DFT results

ordered In0.25Al0.75As (space group Cm, no. 8), (010) surface plane, 10.2 Å film by DFT-PBEsol => calculated bandgap 0.76 eV
ordered Ga0.5Al0.5N (space group P4/mmm, no. 123), (110) surface plane, 12.4 Å film by r²SCAN+SOC => calculated bandgap 1.43 eV
Al2GaScN4 (space group P3m1, no. 156), neutral N vacancy (next to 3 Ga and 1 Sc), 32-atom cell, from the pure elements by DFT (LDA) (remark: doubtful: it includes the strain energy of another functional's geometry) => ΔEf 3.53 eV
Gd8O8SeS3 (space group P-3m1) by SevenNet-l3i5 (machine-learned potential) => Hill shear modulus 51.23 GPa, Young's modulus E in the Hill approximation 132.4 GPa, elastic stiffness coefficient c11 173.9 GPa, elastic stiffness coefficient c12 81.06 GPa, elastic stiffness coefficient c13 71.29 GPa, elastic stiffness coefficient c33 164.7 GPa